First-principles data

At the LDA level, the strontium calcium zirconium nitride SrCaZr₂N₄ (Imma) (remark: doubtful: it includes the strain energy of another functional's geometry) shows a CaZrN₂–SrZrN₂ mixing energy (Imma endmembers as reference) of 63.82 meV per atom. At the HSE06 level, the strontium calcium zirconium nitride SrCa₃Zr₄N₈ (C2/m) (remark: doubtful: the cell and its end members may not have kept one structure) shows a CaZrN₂–SrZrN₂ mixing energy (Imma endmembers as reference) of 31.28 meV per atom.